Computed values

- Mg1 Rh2 Si1 (Cmcm): PET-OMat-S (machine-learned potential) bulk modulus B0 135 GPa
- Al3 In4 N7 (I-4m2): PET-OMat-S (machine-learned potential) bulk modulus B0 146 GPa
- Ba1 Mg3 O6 Sr2 (C2): HSEsol bulk modulus B0 94 GPa
- Ag5 Al1 La6 (Cmmm): PET-MAD-S 1.6 (machine-learned potential) bulk modulus B0 52 GPa